DFT results

r²SCAN+rVV10 predicts that a surface Mo atom (bonded to 2 O and 10 Mo, and to Cl of the adsorbate; 1.1 Å below the adsorbate-free surface's top heavy atom; one of 2 alike) beside reacted Si2Cl6 (split into Cl4Si2 (on O) and 2 × Cl (on Mo)) on Mo(110), with half a layer of O in threefold hollows (2×1) (coverage 0.89 per nm²) (remark: other products may be lower) has a minimum bond distance r_min(Mo–O) of 2.04 Å, a Mo-O bond length (max) of 2.06 Å, a shortest Mo-Mo bond distance of 2.69 Å, a d_max(Mo–Mo) of 3.16 Å and a substrate–adsorbate bond distance d(Mo–Cl) of 2.61 Å.